First-principles data

Mg2Ag3PdZn2 in Fmmm; DFT (PBEsol) (remark: doubtful: the cell and its end members may not have kept one structure); energy relative to the composition-weighted average of MgAg2Zn and MgPd2Zn in their P4/mmm forms: 13.79 meV per atom